Crystal, Space group, System, observed, Theory, Remark, Electron effective mass m* [m_0]
PbSnZnSe3 (lead tin zinc selenide), "P3m1, trigonal", -, -, GLLB-SC, -, 0.61
Ge2H6O2S, Cmcm, -1.5% uniaxial strain along [010], -, PBEsol+D3(BJ), -, 0.77
4H-CSi, -, +4.5% shear strain between [1-100] and [11-20], "unstrained CSi (4H, P63mc): electron mass 0.36 m_e (conductivity)", DFT-PBEsol, -, 0.34
BaPbTi2O6 (barium lead titanium oxide), "Amm2, orthorhombic", -, -, revTPSS, doubtful, 0.73
In2Ga4AlP7 (indium gallium aluminum phosphide), "R3m, rhombohedral", -, -, DFT (r2SCAN), -, 0.17
Ga2PSb, "Pmc21, orthorhombic", on the lattice of Ga2AsP, -, DFT-PBEsol, doubtful: the gap is so narrow that the bands may be inverted, 0.23
Cs2KHfOF5, I4mm, -, -, DFT-PBEsol, -, 0.47
C2H4N4, "P21/c, monoclinic", -, -, optB88-vdW, doubtful, 1.47
BeCd5S3Te3, "Cm, monoclinic", "-3.6% biaxial strain in the (001) plane, other dimensions held", -, DFT (r2SCAN), -, 0.17
C46H54Si2, "P-1, triclinic", -, -, vdW-DF-C09, doubtful: the cell isn't fully relaxed, 4.55
orthorhombic perovskite BaO3Ti, -, +1.8% shear strain between [001] and [010], unstrained BaO3Ti (P4mm): electron mass 6.5 m_e, GLLB-SC, -, 0.98
BrOSb, "P4/nmm, tetragonal", "+4.5% biaxial strain in the (001) plane, other dimensions held", -, vdW-DF-cx, doubtful: it relaxed to a cell whose proportions differ from the given one's by over 8%, 0.33
NiO6SrTe, "P312, trigonal", -, -, MS1, -, 2.16
PbZn2O3 (lead zinc oxide), "Immm, orthorhombic", at 2.5 GPa, -, r²SCAN+D3(BJ), -, 0.90
SSe3Zn4, "Pmm2, orthorhombic", -, -, hybrid DFT (HSE06), -, 0.15
CaClCsO6Sr, "R3, rhombohedral", -, -, r²SCAN-L, -, 0.76